* Hf$_{2}$W (space group Cmmm): GGA-PBEsol average volume per atom 19.1 Å³/atom